We ran r2SCAN+rVV10 on Fm$\bar{3}$m Au(111)/R$\bar{3}$m RbHoS$_2$(0001), coincidence cell 2 (remark: this method failed a lab check: work of separation) and found that its work of separation is 0.439 J/m².
We ran r2SCAN+rVV10 with HSE06 band edges on monolayer phosphorene on Ta(110) (remark: the sheet didn't stay whole; this method failed a lab check: a barrier's change between two contacts, against spectra) and found that its electron barrier is 0.348 eV and its hole barrier is 1.17 eV.